compound & case & method & remark & result \\
\hline
monoclinic (P21/c) Hf0.5Zr0.5O2 with La on 6.25% of the cation sites, compensating vacancies on 1.56% of the O sites and uncompensated vacancies on 1.56% of the O sites & stress-free, one quasi-random Hf15Zr15La2O62 cell & r2SCAN+rVV10 & - & calculated density 7.872 g/cc \\
one Ti atom on free-standing pristine monolayer MoS$_{2}$ in the 1H phase, under 6% biaxial tension & adsorbed state, 81-atom supercell of the sheet & HSE06+rVV10 on r2SCAN+rVV10 geometries & the spin state depends on the k-mesh & absolute HOMO level on the vacuum scale, atom side -4.92 eV; LUMO energy relative to the vacuum level on the atom's side -4.32 eV \\
amorphous Al2O3 with 7.2 OH per nm² & MoO2Cl2 adsorbed on a full inhibitor layer of chlorotrimethylsilane (bound by SiMe3Cl + H* → SiC3H9* + HCl; 2.7 per nm²), 1.11 nm² cell, gas at 10 Pa & transition-state theory on r2SCAN+rVV10 & not checked against measurements; one patch of a glass that a learned potential made; the slab has a lower form; with estimated vibrations & log10(equilibrium coverage) of the molecularly adsorbed species at 400 °C, as a fraction of sites and with reactions neglected -9.5 \\
hydroxylated monoclinic HfO$_{2}$(001) surface with a bridging OH density of 7.6 nm⁻² & reaction O-H* + (O)2Hf(NEtMe)2* → (O)3Hf(NEtMe)* + HNEtMe (later ligand exchange; following O-H* + Hf(NEtMe)4 → O-Hf(NEtMe)3* + HNEtMe and then O-H* + O-Hf(NEtMe)3* → (O)2Hf(NEtMe)2* + HNEtMe; the grafted Hf is bonded to three O of the surface), 1.06 nm² surface cell & transition-state theory on r2SCAN+rVV10 & this method missed its lab check on barriers; may be largely strain & log10(k/s⁻¹) at 100 °C 3.2; log10(k/s⁻¹) at 200 °C 5.3; log10(k/s⁻¹) at 300 °C 6.7; log10(k/s⁻¹) at 400 °C 7.7 \\